Calculated properties

CrLaO6Ti (P-31c, no. 163) by DFT-HSE06 → sizes of the largest moments within atomic spheres (Cr) 0.94 μB
B2FeO6Pb (R-3, no. 148) by DFT-HSE06 → sizes of the largest moments within atomic spheres (Fe) 4.07 μB, sizes of the largest moments within atomic spheres (Pb) 0.18 μB
Ba2CuF14MgNi2 (P-1, no. 2) by DFT-HSE06 → sizes of the largest moments within atomic spheres (Ni) 1.72 μB, sizes of the largest moments within atomic spheres (Cu) 1.28 μB, sizes of the largest moments within atomic spheres (F) 0.12 μB
Rb3LiTc2O8 (P-3m1) by DFT-HSE06 → sizes of the largest moments within atomic spheres (Tc) 0.41 μB